tetragonal ZnCaO$_2$ (space group #115) by rigid-ion Morse (force field) (remark: doubtful: it relaxed to a cell whose proportions differ from the given one's by over 8%; without LO-TO splitting) -> highest zone-center phonon frequency 596 cm-1
Al4P3As (space group Pmm2) by GFN1-xTB (tight binding) -> shear modulus (Hill average) 35.88 GPa, Young's modulus (Hill average) 91.88 GPa, Poisson's ratio (Hill average) 0.280, Vickers hardness (empirical estimate) 5.418 GPa, longitudinal speed of sound in a polycrystal 6.635 km/s, transverse speed of sound in a polycrystal 3.666 km/s
tetragonal ZrHfN$_2$ (space group #99), +2% biaxial strain in (001), no Poisson relaxation by GGA-PBEsol -> mean distance to the nearest neighbour 2.257 Å, shortest distance from Zr to its first shell of neighbours 2.289 Å, longest distance from Zr to its first shell of neighbours 2.315 Å
hexagonal Ir$_6$WNb (space group #187), under uniaxial strain of -2% in the [0001] direction by revPBE -> density of states within about 0.2 eV of the Fermi level 0.422 states/eV per atom